YCo3O6 [C2/m, #12], Ir_Co (site 1 of 2), 1/9 substitution by GGA-PBEsol -> energy of substitution 2.0 eV
Ca2Mg3Zn [R-3m, #166], Sn_Zn, 1/4 substitution by GGA-PBEsol -> energy of substitution -1.1 eV